{"formula": "LaAuGa", "sg": "P63/mmc", "xc": "r²SCAN+D3(BJ)-ATM", "E_form [eV/atom]": -0.85}
{"formula": "Cd2SSe", "sg": "No. 156", "xc": "revTPSS", "remark": "doubtful: it includes the strain energy of another functional's geometry", "E_form [eV/atom]": -0.55}
{"formula": "InGaAl2N4 (indium gallium aluminum nitride)", "sg": "No. 82", "xc": "PET-OMat-S (machine-learned potential)", "E_form [eV/atom]": -0.81}
{"formula": "α-GeTe", "sg": "No. 160", "xc": "r2SCAN", "E_form [eV/atom]": -0.03, "expt.": "formation enthalpy -33.5 kJ/mol"}
{"formula": "HfZrTiN3 (hafnium zirconium titanium nitride)", "sg": "No. 107", "xc": "PBEsol", "E_form [eV/atom]": -1.93}
{"formula": "ScCu2Si2 (scandium copper silicide)", "sg": "No. 139", "xc": "PBEsol", "E_form [eV/atom]": -0.56}
{"formula": "GeMoSiW", "sg": "No. 156", "xc": "r2SCAN", "E_form [eV/atom]": -0.03}
{"formula": "MgZnO2 (magnesium zinc oxide)", "sg": "No. 166", "xc": "PBEsol", "E_form [eV/atom]": -2.08}
{"formula": "intermetallic Ag2Au", "sg": "No. 166", "xc": "PBE", "remark": "doubtful: it includes the strain energy of another functional's geometry", "E_form [eV/atom]": -0.01}
{"formula": "intermetallic RhNiAl2", "sg": "No. 123", "xc": "MACE-MPA-0 (machine-learned potential)", "E_form [eV/atom]": -0.87}
{"formula": "NbTaRuC (niobium tantalum ruthenium carbide)", "sg": "No. 187", "xc": "PBEsol", "E_form [eV/atom]": -0.41}
{"formula": "Mg2Ni3B (magnesium nickel boride)", "sg": "No. 166", "xc": "PBE", "E_form [eV/atom]": -0.22}
{"formula": "HgMg2SSe2", "sg": "No. 119", "xc": "PBEsol", "E_form [eV/atom]": -0.92}
{"formula": "GeO4Si", "sg": "No. 65", "xc": "MS2", "E_form [eV/atom]": -2.28}
{"formula": "intermetallic NiMo", "sg": "No. 221", "xc": "SevenNet-0 (machine-learned potential)", "E_form [eV/atom]": 0.05}
{"formula": "BaAlGe (barium aluminum germanide)", "sg": "No. 109", "xc": "PET-OMat-S (machine-learned potential)", "E_form [eV/atom]": -0.42}